compound, symmetry, theory, remark, result, expt.
SiC₂N₄(110)/Ca₃GeO(001) interface, -, r2SCAN+rVV10, -, work of separation 1.05 J/m²; shortest distance across 2.48 Å; interface dipole 2.12 eV, -
Pt(110) deposited on cubic GaN(110), -, r2SCAN+rVV10 with HSE06 band edges, this method failed a lab check: a barrier's change between two metals on one substrate, electron barrier 1.24 eV; hole barrier 1.77 eV, "Pt on GaN: Schottky barrier for electrons = 0.8 eV (film, n-type, unintentionally doped, approximate value, current-voltage), Schottky barrier for holes = 1.4 eV (chemically cleaned, air-exposed surface, SXPS)"
Ir₄Si₅(001)/δ-NbN(100) interface, -, r2SCAN+rVV10, -, work of separation 2.36 J/m²; shortest distance across 1.75 Å; contact potential 1.34 eV, -
Ge₄Te₃Se, P2/c, HSE06 hybrid DFT, -, calculated least direct gap 0.67 eV; calculated band gap with spin-orbit coupling 0.55 eV, -
Ti₉Se₂(010)/Ti(0001) interface, -, r2SCAN+rVV10, -, work of separation 3.28 J/m²; shortest distance across 2.57 Å; contact potential -0.623 eV, -
InP(110) covered by ZnGeAs₂(101), -, r2SCAN+rVV10 with HSE06 band edges, -, valence offset (film less substrate) 0.498 eV; conduction offset (film less substrate) 0.137 eV, -
"AlAs(110) covered by HfSe₃(101), coincidence cell 2", -, r2SCAN+rVV10 with HSE06 band edges, -, valence offset (film less substrate) 0.680 eV; conduction offset (film less substrate) -0.473 eV, -
PbTi/Al₂O₃ interface, -, r2SCAN meta-GGA, a learned potential made the glass, work function of the parted electrode 4.00 eV; unrelaxed work of separation 0.679 J/m², -